crystal	symmetry	case	theory	remark	result
hydroxylated (101) face of α-cristobalite SiO2 with 4.9 OH nm⁻² present as single silanols	-	band of the torsion of OH bonded to Si (one mode per cell) at the reacting site before the step O-Hf(OMe)3* → O-HfH(OMe)2* + H2C=O (earlier: Hf(OMe)4 monomer binds at O-H and loses OMe as MeOH), 1.6 nm² cell	r²SCAN+rVV10	not checked against measurements	infrared intensity (per cell, field normal to the surface) 6.1 km/mol
ferroelectric LiNbO3	R3c	Pd incorporated on the Nb sublattice (Pd_Nb)	r2SCAN meta-GGA	this charge state isn't settled	distance from the Pd atom to its nearest neighbour, O (charge +7) 1.89 Å; displacement of the Pd atom from the lattice site (charge +7) 0.45 Å; distance from the Pd atom to its nearest neighbour, O (charge +6) 1.88 Å; displacement of the Pd atom from the lattice site (charge +6) 0.42 Å; distance from the Pd atom to its nearest neighbour, O (charge +5) 1.90 Å; displacement of the Pd atom from the lattice site (charge +5) 0.61 Å
amorphous phase of In-Ga-Zn-O with 4:1:1 cation stoichiometry	-	O atom (bonded to 2 In and 1 Ga; 3.83 Å from the defect) at an O vacancy (charge +2; the missing O was bonded to 2 In and 1 Zn; nearest metals Zn at 1.9 Å, In at 1.9 Å, In at 2.3 Å, In at 3.1 Å and In at 3.2 Å)	r2SCAN meta-GGA	not checked against measurements; a learned potential made the glass; without the cell's charged background, about 0.2 eV higher per unit of positive charge; with the core hole its sign may differ	initial-state O 1s binding-energy shift (relative to its element's mean in the defect-free film) 0.10 eV; initial-state O 1s binding-energy shift (relative to the same atom without the defect) -0.29 eV
Si3N4 on polar-face GaN	-	N atom (bonded to 1 H at 1.01 Å and 2 Si at 1.68 to 1.72 Å; 1.5 Å from the defect's centre; 4.8 Å into the amorphous Si3N4 from the interface at the Ga face (0001) of GaN) at an N vacancy (charge +3; 3.7 Å into the amorphous Si3N4 from the interface at the Ga face (0001) of GaN) in a stack	PBEsol ΔSCF on HSE06 geometries	atoms' shifts narrowly missed their lab check; one small model of the interface; includes a wider rearrangement of the stack; a bond of the stack has broken; a lower structure may be missing; includes this model's interface dipole	core-level N 1s binding-energy shift (relative to the mean line inside the GaN without the defect) 1.61 eV; initial-state part of the N 1s shift (relative to the mean line inside the GaN without the defect) 0.51 eV; final-state (screening) part of the N 1s shift (relative to the mean line inside the GaN without the defect) 1.10 eV
gas-phase dissociative ionization e⁻ + Pt(OH)(dmap) → Pt(dmap) + OH⁺ + 2 e⁻	-	dmap: 1-dimethylamino-2-propoxo	r²SCAN-D4//ωB97X-D3(BJ)	not checked against measurements	thermochemical threshold energy at 0 K 17.15 eV
dissociation of SiCl4* into SiCl3* and Cl* on the Si-terminated (112) surface of tetragonal MoSi2 precovered with 16.9 Si/nm²	-	1.24 nm² cell	r²SCAN+rVV10//rev-vdW-DF2	the same calculation in rev-vdW-DF2 missed its lab check on clean surfaces' barriers; the surface itself rearranges; the layer rearranges into a lower form than its reference; the layer has a lower arrangement that the search missed; counts from the reactant's rearranged layer; DFT didn't follow the whole path	activation barrier from the adsorbed reactant 0.47 eV
normal spinel MgAl2O4	-	Mn incorporated on the Mg sublattice (Mn_Mg), with the pure elements as reservoirs	r²SCAN with HSE06 band edges	not checked against measurements	formation energy with Fermi level in mid gap 2.14 eV; most stable charge with Fermi level in mid gap 0.00 e
clean m-HfO2(-111)	-	one impact of a neutral 25 eV Ar atom, incident at 75° from the normal, on a line that passes 1.67 Å from Hf 0.9 Å below the top and 1.94 Å from O 0.4 Å below the top, slab at 0 K	r²SCAN molecular dynamics	not checked against measurements; one trajectory, not a mean	number of the slab's bonds left broken 0.00
monoclinic ZrO2	P21/c	Ca on Zr's site next to Ti on Zr's site, charge -1, spin 1/2, about C1 symmetry, nucleus: O with 1 Ti at 1.86 Å, 1 Zr at 2.14 Å and 1 Ca at 2.56 Å, 2.17 Å from the atom with the most spin	r²SCAN on HSE06 geometries	this charge is never the stable one; in a test radical the isotropic part was over 25% off the all-electron value	isotropic ¹⁷O hyperfine coupling a -67.4 MHz; axial ¹⁷O hyperfine coupling b (A∥ = a + 2b) -60.3 MHz
4H-SiC	P63mc	Sc on Si's site next to a vacancy of C, on the hexagonal site of C and the quasi-cubic site of Si, net spin 1 μB at charge 0 and 0 μB at charge -1	r2SCAN meta-GGA	the spin is unsure; this method missed its lab check	transition level above valence band (0/-1) 1.70 eV; transition level below conduction band (0/-1) 0.91 eV
In-Zn-O in the amorphous phase (In:Zn at. ratio 1:1)	-	O atom (bonded to 1 In and 2 Zn; to 2 In and 2 Zn without the defect; 3.62 Å from the defect) at interstitial H (charge -1; as H on metal; nearest metals In at 1.9 Å, Zn at 2.0 Å, In at 2.2 Å, In at 3.0 Å and In at 3.4 Å)	r2SCAN meta-GGA	not checked against measurements; a learned potential made the glass; usually not the lowest form at this charge; includes a lasting rearrangement of the glass; without the cell's charged background, about 0.2 eV higher per unit of positive charge; with the core hole its sign may differ	initial-state O 1s binding-energy shift (relative to its element's mean in the defect-free film) -0.01 eV; initial-state O 1s binding-energy shift (relative to the same atom without the defect) -0.23 eV
GaN	-	Fe–In defect pair (Fe_Ga–In_Ga), charge +1, spin 2, about Cs symmetry, nucleus: Ga with 4 N at 1.93 to 1.96 Å, 3.22 Å from the atom with the most spin, mean of 2 alike	HSE06 hybrid DFT	the isotropic part lacks core polarization	principal ⁶⁹Ga hyperfine value (smallest in size) 9.87 MHz; principal ⁶⁹Ga hyperfine value (middle in size) 10.8 MHz; principal ⁶⁹Ga hyperfine value (largest in size) 14.6 MHz